First-principles data

According to DFT (PBEsol), AsGaInP [P3m1, no. 156] (uniaxial [0001] strain of +2.25%) (remark: without LO-TO splitting) has a highest zone-center phonon of 324 cm⁻¹.
According to DFT (PBEsol), zinc-blende cadmium selenide (remark: without LO-TO splitting) has a highest zone-center phonon of 167 cm⁻¹. In the lab, it shows a zone-centre TO phonon of 169 cm⁻¹ (zincblende, 300 K).